YNiZn$_{4}$ (Pmma, #51) by r2SCAN -> yttrium 4d density of states at the Fermi energy per eV per yttrium atom 0.95, nickel 3d density of states at the Fermi energy per eV per nickel atom 0.45, zinc 3d density of states at the Fermi energy per eV per zinc atom 0.010
Sc$_{2}$Pd$_{3}$Au$_{3}$ (R32, #155) by r2SCAN -> scandium 3d density of states at the Fermi energy per eV per scandium atom 0.90, palladium 4d density of states at the Fermi energy per eV per palladium atom 0.19, gold 5d density of states at the Fermi energy per eV per gold atom 0.077